DFT (PBEsol) run on YAl2Si2 in P-3m1, #164 finished: ratio of the highest to the lowest resistivity by direction = 9.36, phonon-limited resistivity at 300 K along the best direction = 10.06 μΩ cm, resistivity at 300 K of a square wire 8 nm wide = 19.6 μΩ cm, Drude lifetime of the electrons at 300 K = 15.6 fs, plasma energy in PBEsol = 4.68 eV, phonon-limited resistivity at 77 K by Ziman's formula = 1.82 μΩ cm
RPBE run on CaAl2S4 in I-4, compare: structure finished: volume in RPBE = 25.64 Å³ per atom, formation energy in RPBE = -1.337 eV per atom
r2SCAN meta-GGA run on NaAuTe in Pnma finished: density = 6.38 g/cm³, energy above competing phases = -5 meV/atom, cohesive energy = 2.88 eV/atom
r2SCAN meta-GGA run on Ti3ReC4 in R-3m, #166 finished: net magnetic moment = 0.00 μB per atom
r2SCAN meta-GGA run on CaAuCd in Pnma, #62 finished: width of the hyperbolic range of photon energy = 0.00 eV, chroma C* = 4, lightness L* = 83, redness a* = -4, yellowness b* = -1, least plasma energy over polarisations = 4.18 eV
r2SCAN meta-GGA run on K2(IO3)(NO3) in R3, #146 (remark: without LO-TO splitting) finished: highest zone-center phonon frequency = 1374 cm⁻¹
r2SCAN+rVV10 run on Th5IrTe4 in C2/m, #12 finished: width of the hyperbolic range of photon energy = 0.00 eV, chroma C* = 13, lightness L* = 63, redness a* = 9, yellowness b* = 9, least plasma energy over polarisations = 1.95 eV
r2SCAN meta-GGA run on KMo2SbO8 in P-1 (remark: or more) finished: electron mass in the heaviest direction = 50 mₑ